First-principles data

According to GGA-PBEsol, Mg$_{6}$SbPAs$_{2}$ (No. 42) has a G$_{VRH}$ of 25.73 GPa, an E$_{VRH}$ of 65.12 GPa, a maximum zone-centre vibrational frequency of the computational cell of 348.1 cm^-1, an energy of mixing ΔE$_{mix}$ (reference states: Mg$_{3}$PAs and Mg$_{3}$SbAs, both in space group Pm) of -4.175 meV/atom, an isotropic Poisson ratio (VRH) of 0.265 and a longitudinal wave velocity of the polycrystalline aggregate of 5.127 km s⁻¹.

At the PET-OMAD-S (machine-learned potential) level, Ta3NbC4 (Pm-3m) shows a G$_{VRH}$ of 148.9 GPa, an E$_{VRH}$ of 383.1 GPa, a maximum zone-centre vibrational frequency of the computational cell of 624.5 cm^-1 and an energy of mixing ΔE$_{mix}$ (reference states: TaC and NbC, both in space group Fm$\bar{3}$m) of -2.994 meV/atom.

According to LDA, Pb$_{4}$SSe$_{2}$Te (No. 47) (remark: doubtful) has a G$_{VRH}$ of 33.20 GPa, an E$_{VRH}$ of 83.64 GPa, an isotropic Poisson ratio (VRH) of 0.260, a longitudinal wave velocity of the polycrystalline aggregate of 3.445 km s⁻¹, a S-wave velocity of the polycrystalline material of 1.963 km s⁻¹ and a Debye temperature from elastic constants of 214.9 K.

At the MACE-MPA-0 (machine-learned potential) level, B2Al2AsPSb2 (R3m) shows a G$_{VRH}$ of 38.62 GPa, an E$_{VRH}$ of 100.4 GPa, a stiffness matrix element C11 of 151.0 GPa, a stiffness matrix element C12 of 65.16 GPa, a stiffness matrix element C13 of 45.47 GPa and a stiffness matrix element C33 of 142.6 GPa.